First-principles data

CaAg₂Ga₂ (I4/mmm); r²SCAN; number of electrons in occupied 4d states per Ag atom 9.7; occupied Ag 4d band center relative to the Fermi level -5.21 eV; number of electrons in occupied 4s states per Ga atom 1.4; occupied Ga 4s band center relative to the Fermi level -6.56 eV; number of electrons in occupied 4p states per Ga atom 2.7; occupied Ga 4p band center relative to the Fermi level -2.54 eV
Ba₂Nd₂Cu₂Ti₂O₁₁ (P4/mmm); r²SCAN shifted to the HSE06 gap; n(E ⊥ c) at 589 nm 2.45; refractive index at 589 nm for light polarized along c 2.15
La₂YMgCo (P4/mmm); r²SCAN; incompressibility 43 GPa
TaNi₄Pd (F-43m); r²SCAN; ε_1 at 633 nm -8.1; imaginary relative permittivity (2nk) at 633 nm 27
ZrCrAs (P-62m); r²SCAN; wavelength of the dip in reflectivity 700 nm; reflectivity at the dip wavelength 50 %
TlAgCoCl4 (I-4); r²SCAN+U+rVV10 shifted to the HSE06 gap; threshold energy for direct absorption of 1 per micrometer 3.87 eV; theoretical optical absorption onset relative to E_g 0.14 eV; threshold energy for direct absorption of 10 per micrometer 5.27 eV; absorption coefficient at 589 nm from direct transitions 0.00 per μm; ideal PCE at 0.5 μm absorber thickness (direct transitions only) 0.1 %
Sr₃PtO₆ (R-3); HSE06; theoretical band gap E_g 0.5 eV
Rb₃Hg₄F₁₂ (Im-3); r²SCAN; DOS at the Fermi level 0.27 per eV per atom
Zr3Ni12Al (P4/mmm); r²SCAN; number of electrons in occupied 4d states per Zr atom 3.3; occupied Zr 4d band center relative to the Fermi level -3.20 eV; number of electrons in occupied 3d states per Ni atom 8.9; occupied Ni 3d band center relative to the Fermi level -2.03 eV; number of electrons in occupied 3p states per Al atom 2.5; occupied Al 3p band center relative to the Fermi level -4.20 eV
FeCo₃Ir₄ (I4/mmm); r²SCAN; 450 nm reflectance 73 %; 550 nm reflectance 75 %; 633 nm reflectance 74 %; 650 nm reflectance 75 %
C₈H₁₄CdO₁₂ (P-1); r²SCAN+rVV10; effective hole mass along a direction 18° from the a axis 5.0 mₑ; hole effective mass m_h* at 3° to the [101] axis 10 mₑ; hole effective mass m_h* at 3° from the b* axis 31 mₑ
Sr₂CaGeN (P4/mmm); r²SCAN+rVV10; unscreened free-carrier plasma energy ħω_p 2.60 eV; smallest principal Drude plasma energy ħω_p 2.13 eV; lowest plasmon energy 2.08 eV; width of the transparency window above the plasmon 0.00 eV; solar absorptance of an opaque sample 66 %; visible transmittance T_vis at a film thickness of 10 nm 71 %
Sc5Ga (Cmmm); r²SCAN; number of electrons in occupied 3d states per Sc atom 1.8; occupied Sc 3d band center relative to the Fermi level -1.06 eV; number of electrons in occupied 4s states per Ga atom 1.3; occupied Ga 4s band center relative to the Fermi level -6.32 eV; number of electrons in occupied 4p states per Ga atom 2.9; occupied Ga 4p band center relative to the Fermi level -1.91 eV
BaRh₂GaAs (I4mm); r²SCAN; V_zz(Ga) 4.99 ×10²¹ V/m²; quadrupole asymmetry parameter for gallium 0.00; size of the Ga NMR quadrupolar coupling C_Q 20.7 MHz; maximum gallium nuclear quadrupole resonance (NQR) frequency 10.3 MHz; V_zz(As) 0.26 ×10²¹ V/m²; quadrupole asymmetry parameter for arsenic 0.00
KMnCl₂F (P4/mmm); r²SCAN+U; energy above the ground-state hull 11 meV atom⁻¹; D_calc 2.82 g/cm^3
G-phase Nb₆Co₁₆Ge₇; r²SCAN; number of electrons in occupied 4d states per Nb atom 4.2; occupied Nb 4d band center relative to the Fermi level -2.53 eV; number of electrons in occupied 3d states per Co atom 7.9; occupied Co 3d band center relative to the Fermi level -2.34 eV; number of electrons in occupied 4s states per Ge atom 1.3; occupied Ge 4s band center relative to the Fermi level -10.35 eV
Sr₂InGa₂ (C2/m); r²SCAN; ρλ along the worst axis 61.0 ×10⁻¹⁶ Ω m²
CaZrIr₄Si₄ (P4/mmm); r²SCAN; V_zz(Ca) -1.97 ×10²¹ V/m²; quadrupole asymmetry parameter for calcium 0.00; size of the Ca NMR quadrupolar coupling C_Q 1.95 MHz; maximum calcium nuclear quadrupole resonance (NQR) frequency 0.417 MHz; V_zz(Zr) -2.45 ×10²¹ V/m²; quadrupole asymmetry parameter for zirconium 0.00
KTi₆S₈ (P-3); r²SCAN; ρλ along the worst axis 39.7 ×10⁻¹⁶ Ω m²
C₁₂H₁₆N₂OS (P-1); r²SCAN+rVV10; average partial charge on carbon by Bader partitioning 0.20 e; average partial charge on hydrogen by Bader partitioning 0.09 e; average partial charge on oxygen by Bader partitioning -1.22 e; average partial charge on nitrogen by Bader partitioning -1.32 e; average partial charge on sulfur by Bader partitioning -0.03 e
Pd5Zn4In (P4/mmm); r²SCAN; plasma frequency 6.28 eV; Fermi velocity v_F (rms) 8.10 ×10⁵ m/s; figure of merit ρ_0λ 10.7 ×10⁻¹⁶ Ω m²; lowest plasma frequency ω_p 5.87 eV; Drude plasma energy (maximum over directions) 6.47 eV; ρ × λ (best axis) 9.48 ×10⁻¹⁶ Ω m²
C₁₄H₁₀CuN₂O₈ (P-1); HSE06; magnitude of the largest Cu magnetic moment within atomic spheres 0.74 μB
Ba2Pt4SnGe3 (P-4m2); r²SCAN; V_zz(Ba) 2.80 ×10²¹ V/m²; quadrupole asymmetry parameter for barium 0.32; size of the Ba NMR quadrupolar coupling C_Q 16.0 MHz; maximum barium nuclear quadrupole resonance (NQR) frequency 8.12 MHz; V_zz(Sn) -14.4 ×10²¹ V/m²; quadrupole asymmetry parameter for tin 0.00
BaAgTeF (P4/nmm); r²SCAN+rVV10; electron mass m* in the basal (ab) plane 0.30 mₑ; electron effective mass along the c axis 0.39 mₑ
CeTh₃O₈ (Pm-3m); r²SCAN; energy above the ground-state hull 7 meV atom⁻¹; energy of cohesion 7.78 eV per atom; D_calc 9.30 g/cm^3; DFT+SOC formation energy -4.069 eV per atom
Li₄BiGaO₆ (C2); r²SCAN; electron effective mass 0.64 mₑ
NbNi₁₅Sn₄ (P4/mmm); r²SCAN; average partial charge on niobium by Bader partitioning 1.29 e; average partial charge on nickel by Bader partitioning -0.23 e; average partial charge on tin by Bader partitioning 0.56 e
K₃Ag₂NiCl₉ (P-3m1); r²SCAN+U+rVV10; net spin moment 0.0 μ_B/atom
Sr2AuP (Fm-3m); r²SCAN shifted to the HSE06 gap with spin–orbit coupling; static index of refraction (electronic only) 4.27; optical dielectric constant 18.2; refractive index at 589 nm 3.20; threshold energy for direct absorption of 1 per micrometer 0.92 eV; theoretical optical absorption onset relative to E_g 0.08 eV; threshold energy for direct absorption of 10 per micrometer 1.21 eV
K₂MgPuCl₆ (P2₁/c); r²SCAN+U; magnitude of the Pu spin magnetic moment with spin-orbit coupling 5.34 μB; total m_s (with SOC) 5.87 μB per formula unit
LaAg₂Bi₂ (Cmcm); r²SCAN+rVV10; ε_2^inter(3 eV) 15; ε_2^inter(5 eV) 6.1
SrZrTeO₆ (P312); r²SCAN; elastic shear modulus 44.0 GPa; Young modulus 114 GPa; ν 0.30; D_calc 4.99 g/cm^3; B 83.1 GPa; elastic anisotropy index Aᵁ 1.1